| Crystal | Symmetry | System | Theory | Remark | Formation energy [eV/atom] | observed |
|---|---|---|---|---|---|---|
| monoclinic InGa2AlSb2As2 | Cm | - | PBE | - | -0.22 | - |
| tetragonal Sr2CoNiO5 | P4/mmm | - | WC | - | -2.02 | - |
| Ru2Rh | C2/c | - | LDA | - | 0.00 | - |
| CoNiSi2 | Pmn21 | - | PBE | - | -0.53 | - |
| monoclinic SnGe2 | C2/m | - | PBE | - | 0.03 | - |
| monoclinic Sc2GeSiO7 | Cm | - | r²SCAN | doubtful: it includes the strain energy of another functional's geometry | -3.12 | - |
| monoclinic TiO | - | - | MACE-MPA-0 (machine-learned potential) | - | -2.58 | formation enthalpy = -542.7 kJ/mol (monoclinic, 298 K) |
| monoclinic TaTiS2Se2 | C2/m | 2D sheet, number of layers: 1 | LDA | doubtful: it includes the strain energy of another functional's geometry | -1.10 | - |
| alpha-Bi2Te3 | - | 2D sheet, number of layers: 1 | PBE+D3(BJ) | - | -0.14 | - |
| monoclinic MoReSe4 | Cm | 2D sheet, number of layers: 1 | PBE+D3(BJ) | - | -0.30 | - |
| Sn4S3O | - | sheet | PBE | doubtful: it includes the strain energy of another functional's geometry | -0.56 | - |
| monoclinic Sn5Si4C3 | Cm | - | LDA | doubtful: it includes the strain energy of another functional's geometry | 0.52 | - |